{"formula": "NbP", "sg": "I41md", "xc": "r²SCAN", "E_form [eV per atom]": -1.1}
{"formula": "orthorhombic Ca(N3)2 (calcium azide)", "sg": "Fddd, #70", "observed": "formation enthalpy 3.5 kcal/mol (298 K)", "xc": "r²SCAN", "E_form [eV per atom]": -0.2}